Within GW (G0W0 from LDA), cubic Rb2S is found to have a calculated E_gap of 3.62 eV. ordered Ba0.5Sr0.5RuO3 in #38 (+2% uniaxial strain along [100]) was studied in GGA-PBE, where its average DOS within approximately ±0.2 eV of the Fermi level equals 0.657 states/eV per atom, its maximum local spin moment equals 0.000 μ_B, its ΔE vs. the undeformed cell equals 3.284 meV atom⁻¹ and its stress along the uniaxial loading direction (positive for tension) equals 4.602 GPa. Within LAK, GaAl3N4 in P3m1 is found to have an average volume per atom of 10.8 A^3/atom. Within GGA-PBEsol, HfTiN in #65 (-1% uniaxial strain along [100]) is found to have an average DOS within approximately ±0.2 eV of the Fermi level of 0.454 states/eV per atom, a ΔE vs. the undeformed cell of 1.557 meV atom⁻¹ and a stress along the uniaxial loading direction (positive for tension) of -3.598 GPa. Within LDA, inverse perovskite LiBaF3 is found to have an average volume per atom of 11.9 A^3/atom. Within r²SCAN, ordered SnHf0.5Ti0.5O3 in #225 (on the lattice of Pb2HfTiO6) is found to have a hole conductivity effective mass (directional harmonic mean) of 0.398 m0. Ge3S2Se in P2/m was studied in PET-OMat-S (machine-learned potential), where its average volume per atom equals 21.0 A^3/atom. Within GGA-PBEsol, InBSF4 in F-43m is found to have a cell parameter a of 7.032 Å, a ρ_calc of 4.464 g/cm^3 and a mean NN distance of 1.839 Å. Within optB86b-vdW, ordered NbSSe0.5Te0.5 in #156 (P3m1 order with 31% unlike pairs) (remark: doubtful) is found to have an average DOS within approximately ±0.4 eV of the Fermi level of 0.763 states/eV per atom. ordered Hf0.75Zr0.25O2 in #115 (+3% biaxial strain in the (110) plane) was studied in GGA-PBEsol, where its calculated direct gap E_g,dir equals 4.197 eV. wurtzite-derived MgGeN2 (+2% biaxial strain in the (001) plane) was studied in GGA-PBEsol, where its maximum first-shell bond length around nitrogen equals 2.137 Å and its lattice strain Δd/d_0 of the (001) planes equals -1.311 %. ordered Sc0.625Al0.375N in #187 (P-6m2 order with 25% unlike pairs) was studied in r²SCAN (remark: doubtful), where its total energy with respect to the P-6m2 configuration with 75% unlike-atom pairs equals -50.96 meV atom⁻¹. Within GGA-PBE, NiCu in #12 is found to have a total magnetic moment per atom of 0.12 μ_B/atom. Cd3ZnSe4 in Cmmm was studied in PET-MAD-S 1.6 (machine-learned potential), where its average volume per atom equals 22.3 A^3/atom. RuBiO3 in Pm-3m was studied in r²SCAN, where its E_f equals -0.80 eV per atom. Within AM05, Fe7Si4 in #187 is found to have an average DOS within approximately ±0.4 eV of the Fermi level of 0.927 states/eV per atom, a spin polarization near E_F of -29.10 % and a maximum local spin moment of 2.129 μ_B.